{"formula": "a layer of atomic N on the W(110) surface", "case": "10.5 N atoms/nm²", "xc": "RPBE on rescaled rev-vdW-DF2 geometries", "remark": "the same calculation in rev-vdW-DF2 missed its lab check on pure metals", "average adsorption energy per N atom relative to NH3(g) − 3/2 H2(g), negative if exothermic [eV]": -0.28}